DFT results

We ran DFT-PBEsol on the band of the O-H stretch of weakly hydrogen-bonded OH bonded to Si (one mode per cell) at the reacting site after the step O-SiMe3* + SiH2Cl2 → O-SiH2Cl* + SiMe3Cl (earlier: SiMe3(NMe2) binds at O-H and loses NMe2 as HNMe2) on α-cristobalite SiO2(101) surface with 4.9 single silanol groups per nm² (lateral cell size 1.6 nm²) (remark: not checked against measurements; the product may have lower forms) and found that its integrated IR absorption intensity per cell, polarised along the surface normal is 110 km/mol.
When the band of the Si-O stretch of O bonded to Mo and Si (mixed with the symmetric Mo-O stretch of O bonded to Mo and Si; the higher in wavenumber of 2 such; one mode per cell) at the reacting site after the step O-H* + O-MoO2Cl* → (O)2MoO2* + HCl (earlier: MoO2Cl2 binds at O-H and loses Cl as HCl) on Si(100)-(2×1), with one OH and one H on each dimer, and every OH on the same side of the row (1.2 nm² cell) is calculated with r²SCAN+rVV10 (remark: not checked against measurements; the product may have lower forms), the integrated IR absorption intensity per cell, polarised along the surface normal is 110 km/mol.
When the band of the twist of CH2 bonded to three Ru (mixed with the antisymmetric Ru-C stretch of CH2 bonded to three Ru; one mode per cell) at the reacting site after the step Me* → CH2* + H* (earlier: Me is adsorbed alone) on clean Ru(0001) surface (lateral cell size 1.0 nm²) is calculated with r²SCAN+rVV10 (remark: not checked against measurements; the product may have lower forms), the integrated IR absorption intensity per cell, polarised along the surface normal is 0.0 km/mol.
We ran DFT-PBEsol on the band of the symmetric N-C stretch of CH2 bonded to C and N (mixed with the N-Si stretch of SiH2 bonded to N and O; rock of CH3 bonded to C; the lower in wavenumber of 2 such; one mode per cell) at the reacting site before the step O-H* + O-SiH2(NEt2)* → (O)2SiH2* + HNEt2 (earlier: SiH2(NEt2)2 binds at O-H and loses NEt2 as HNEt2) on InGaZnO4 (amorphous, surface OH: 6.9 nm⁻²) (lateral cell size 1.2 nm²) (remark: not checked against measurements; one small patch, and a learned potential made the glass; rough, from few k-points) and found that its absolute IR intensity A per cell (E ∥ surface, both directions summed) is 0.9 km/mol.